First-principles data

HSE06-D3//r²SCAN+rVV10 run on HNMe2 adsorbed on α-cristobalite SiO2(101) with 4.9 Si-CH3 per nm², molecularly adsorbed at 0.61 per nm² (remark: not checked against measurements) finished: E_ads (negative for stable adsorption) = -0.38 eV